formula; system; method; remark; energy shift of the top of the valence band on doping, with the cores of the host atoms lined up [eV]; fraction of spectral weight preserved at the valence band edge [%]; Br contribution to the valence band maximum [%]; VB edge exchange splitting (minority spin minus majority spin) [eV]; doping-induced conduction band edge shift (aligned at the host cores) [eV]; unfolded spectral weight of the conduction band minimum [%]
2H-WS2 (space group P63/mmc) with Br replacing 1.56% of the S atoms (5.7×10²⁰ cm⁻³); layered bulk, neutral dopants in a periodic supercell, undoped r2SCAN+rVV10 lattice parameters, without SOC; r²SCAN on r²SCAN+rVV10 geometries; not checked against measurements; -0.022; 99; 0.2; 0.003; -0.095; 84